First-principles data

Y2GaCu3O6 (space group C2/m, no. 12) | r2SCAN (remark: doubtful: the cell and its end members may not have kept one structure) | mixing enthalpy with respect to R-3m YCuO2 and R-3m GaCuO2: 58.05 meV per atom